DFT results

[r²SCAN+U+rVV10] Hg2MnI6 (space group P42/nmc): volume per atom = 39.8 A^3/atom
[DFT-PBE] Ba3Nb2S8 (space group R-3m): formation enthalpy = -1.53 eV atom⁻¹
[DFT-r2SCAN] Ag2Cu2O3 (space group I4_1/amd, tetragonal): bulk elastic modulus = 126 GPa
[DFT-r2SCAN] LaY2O3Br3 (space group Pmmn): volume per atom = 21.8 A^3/atom